Simulation summary

CsBa3Ga5Se10Cl2 [P1] was studied in r2SCAN+rVV10, where its average volume per atom equals 28.3 Å³ per atom. Within DFT (r2SCAN), Ca2Pd2Ga [C2/c] is found to have an average volume per atom of 21.3 Å³ per atom. Within DFT (r2SCAN), cubic GeS [Fm-3m] is found to have a net spin moment of 0.00 Bohr magnetons per atom. Within DFT (r2SCAN), Sr2La2O5 [Cmce] is found to have an energy barrier for small-polaron hopping of holes of 0.26 eV.